DFT results

NbFe4Al3 in P4/mmm by r2SCAN meta-GGA => CIELAB lightness L* 76, redness (a*) -3, colour coordinate b* 0.00, metric chroma C*ab 3